Computed values

r2SCAN+U predicts that Fr$_2$AgCoF$_6$ (Immm) has a mean Bader basin volume (Fr) of 33.8 Å³, a mean Bader basin volume (Ag) of 19.3 Å³, a mean Bader basin volume (Co) of 7.3 Å³ and a mean Bader basin volume (F) of 13.7 Å³. r2SCAN meta-GGA predicts that Hf4SiC2As (P-6m2) has a mean Bader basin volume (Hf) of 12.7 Å³, a mean Bader basin volume (Si) of 23.2 Å³, a mean Bader basin volume (C) of 14.4 Å³ and a mean Bader basin volume (As) of 22.2 Å³. r2SCAN meta-GGA predicts that Hf$_4$Cu$_2$AsP (Pm) has a mean Bader basin volume (Hf) of 14.9 Å³, a mean Bader basin volume (Cu) of 17.1 Å³, a mean Bader basin volume (As) of 21.2 Å³ and a mean Bader basin volume (P) of 19.9 Å³. r2SCAN meta-GGA gives Ta$_4$Nb$_4$Ru (I4/mmm) a mean Bader basin volume (Ta) of 17.3 Å³, a mean Bader basin volume (Nb) of 16.8 Å³ and a mean Bader basin volume (Ru) of 19.7 Å³. r2SCAN meta-GGA gives AgAu6Al2 (C2/m) a mean Bader basin volume (Ag) of 17.6 Å³, a mean Bader basin volume (Au) of 23.3 Å³ and a mean Bader basin volume (Al) of 6.3 Å³. r2SCAN meta-GGA predicts that the barium holmium copper oxide Ba2HoCu3O7 (Pmmm) has a mean Bader basin volume (Ba) of 21.7 Å³, a mean Bader basin volume (Ho) of 12.4 Å³, a mean Bader basin volume (Cu) of 10.3 Å³ and a mean Bader basin volume (O) of 12.0 Å³. r2SCAN meta-GGA predicts that Sr$_2$Zn$_3$In$_4$Al (P-4m2) has a mean Bader basin volume (Sr) of 20.6 Å³, a mean Bader basin volume (Zn) of 21.5 Å³, a mean Bader basin volume (In) of 29.0 Å³ and a mean Bader basin volume (Al) of 18.5 Å³. r2SCAN meta-GGA predicts that D024 HfPt3 (P63/mmc) has a mean Bader basin volume (Hf) of 11.4 Å³ and a mean Bader basin volume (Pt) of 17.6 Å³.